First-principles data

Compound & Symmetry & System & Functional & Lowest Γ-point phonon frequency excluding acoustic modes (imaginary reported as negative) [cm^-1] \\
\hline
tetragonal Mn1 Ta3 & P4/mmm, #123 & - & PET-OMat-S (machine-learned potential) & 100.5 \\
cubic Au5 Er1 & F-43m, #216 & - & SevenNet-0 (machine-learned potential) & -43.33 \\
delta-Al3Ni2 & - & - & PBEsol & 202.8 \\
orthorhombic Co4 Hf1 Nb1 Si4 & Cmmm, #65 & uniaxially strained by +1.6% along [100] & r2SCAN & 116.2 \\